Calculated properties

| compound | symmetry | case | method | remark | result |
|---|---|---|---|---|---|
| InHg₂AgTe₄ | #121 | - | DFT (r2SCAN) | - | bulk elastic modulus 41 GPa |
| Nb6RuSn | Pm-3 | - | PET-MAD-S 1.6 (machine-learned potential) | - | polycrystalline longitudinal elastic wave velocity vl 4.908 km s⁻¹; transverse sound velocity vt of the polycrystalline aggregate 2.394 km s⁻¹; Debye temperature from elastic wave velocities 306.4 K |
| ordered Hf₀.₅Zr₀.₅TiP | #107 | - | DFT (r2SCAN) | - | near-Fermi-level density of states (DOS, window half-width ≈ 0.2 eV) 0.442 states/eV per atom; VRH shear modulus G 94.14 GPa; E_Hill 236.6 GPa; elastic constant C11 249.5 GPa; elastic constant C12 138.3 GPa; elastic constant C13 91.50 GPa |
| NaAgMgSnS4 | I-4 | - | MACE-MPA-0 (machine-learned potential) | - | bulk elastic modulus 40 GPa |
| Zr₂N₂O | #139 | +1.6% (001) biaxial strain, out-of-plane dimension fixed | LAK | - | strain energy per atom 8.130 meV atom⁻¹; ⟨σ∥⟩ (tension positive) 4.774 GPa |
| Sn3N4 | R-3m | - | DFT (r2SCAN) | without LO-TO splitting | ω_max(Γ) 656 1/cm |
| GaCu₅ | #65 | (001)-plane biaxial strain: +1% | DFT (LDA) | - | near-Fermi-level density of states (DOS, window half-width ≈ 0.2 eV) 0.313 states/eV per atom |
| GaScCO | #186 | - | MACE-MPA-0 (machine-learned potential) | without LO-TO splitting | ω_max(Γ) 496 1/cm |
| HfSiC₂ | #186 | - | DFT (r2SCAN) | - | cell volume per atom 13.1 Å³ per atom |
| AgNaO | #67 | - | MACE-MPA-0 (machine-learned potential) | without LO-TO splitting | ω_max(Γ) 426 1/cm |
| CoTa₂ | #140 | -3% (001) biaxial strain, out-of-plane dimension fixed | DFT (r2SCAN) | - | near-Fermi-level density of states (DOS, window half-width ≈ 0.2 eV) 0.748 states/eV per atom; strain energy per atom 52.12 meV atom⁻¹; ⟨σ∥⟩ (tension positive) -19.42 GPa |
| wurtzite InAs | P63mc | +2% uniaxial strain along [11-20] | PET-MAD-S 1.6 (machine-learned potential) | - | strain energy per atom 2.573 meV atom⁻¹; uniaxial stress (tension positive) 1.446 GPa |
| AuC2N3 | Cmcm | - | rev-vdW-DF2 | doubtful | mh* (harmonic average over directions) 0.867 mₑ |
| V₂BiLaO₈ | #119 | - | DFT (r2SCAN) | - | bulk elastic modulus 120 GPa |
| ordered HfZrCo₂Zn₀.₅Cd₀.₅ | #5 | - | LAK | - | near-Fermi-level density of states (DOS, window half-width ≈ 0.4 eV) 0.790 states/eV per atom |
| Fe₅Hf | #216 | under uniaxial strain of +3.6% in the [110] direction, other dimensions fixed | DFT (PBEsol) | - | near-Fermi-level density of states (DOS, window half-width ≈ 0.2 eV) 0.785 states/eV per atom; spin polarisation in the vicinity of the Fermi level -20.20 %; largest atomic spin magnetic moment 2.870 μ_B; strain energy per atom 13.92 meV atom⁻¹; uniaxial stress (tension positive) 9.953 GPa |
| Mg₃Cd₃S₂Se₄ | #156 | - | DFT (PBEsol) | - | bulk elastic modulus 52 GPa |
| SnCl4 | I-42m | - | HSE06+D3 | - | cell volume per atom 34.4 Å³ per atom |
| CoMo | #123 | (001)-plane biaxial strain: -1% | DFT (PBEsol) | - | cell volume per atom 12.4 Å³ per atom |
| SnRh | #194 | - | DFT (r2SCAN) | - | calculated density 9.665 g/cm^3; average distance from each atom to its closest neighbor 2.677 Å; cell parameter a 3.913 Å; cell parameter along the c axis 5.742 Å; mean distance d_avg of the 8 nearest atoms from the Rh site 2.725 Å |
| Fe2Co3Pt | P4mm | - | DFT (r2SCAN) | - | cell volume per atom 12.1 Å³ per atom |
| Na3Ba3AsSb2 | P-62m | - | PET-OMat-S (machine-learned potential) | - | elastic constant C44 20.30 GPa; Poisson's ratio (Voigt–Reuss–Hill average) 0.235; polycrystalline longitudinal elastic wave velocity vl 3.417 km s⁻¹; transverse sound velocity vt of the polycrystalline aggregate 2.012 km s⁻¹; Debye temperature from elastic wave velocities 203.7 K |
| Co₄Lu₃YC₄ | #121 | - | hybrid DFT (HSE06) | doubtful | enthalpy of formation -0.38 eV per atom |
| Ga₃Co₃Mn₃Nb₂Ta | #44 | - | DFT (LDA) | doubtful: it includes the strain energy of another functional's geometry | ΔE_mix vs. F-43m TaMnCoGa and F-43m NbMnCoGa -0.268 meV atom⁻¹ |
| PbSe2 | I4/mcm | +1.5% biaxial strain in the (001) plane | DFT (LDA) | - | lowest zone-center optical phonon frequency (negative if imaginary) -48.14 1/cm |
| IrNaRb₂O₆ | #225 | - | SCAN0 | - | photon energy at which the absorption coefficient reaches 10 μm⁻¹ 2.824 eV; reflectivity at 589 nm 24.48 %; n(589 nm) 2.958; k (589 nm) 0.019; n(193 nm) 1.355; k (193 nm) 0.000 |
| LiCaCoH6 | F-43m | -2% biaxial strain in the (110) plane | M11-L | - | computed smallest valence-to-conduction band gap at the same k-point 3.963 eV |
| InCu₂ | #227 | - | DFT (PBEsol) | - | computed energy band gap 0.00 eV |
| Hf₄N | #221 | uniaxially strained by -2.25% along [001] | PBEsol+SOC | without LO-TO splitting | ω_max(Γ) 561 1/cm |
| Ag₂LaCaAs₂ | #164 | - | DFT (PBEsol) | - | near-Fermi-level density of states (DOS, window half-width ≈ 0.2 eV) 0.378 states/eV per atom; VRH shear modulus G 34.07 GPa; E_Hill 87.53 GPa; elastic constant C11 145.0 GPa; elastic constant C12 61.39 GPa; elastic constant C13 46.60 GPa |
| Ga6PAs5 | P3m1 | - | PET-MAD-S 1.6+D3(BJ) (machine-learned potential) | - | bulk elastic modulus 69 GPa |
| AlB3N4 | P-4m2 | +3.6% biaxial strain in the (001) plane, other dimensions held | DFT (r2SCAN) | - | computed smallest valence-to-conduction band gap at the same k-point 3.800 eV |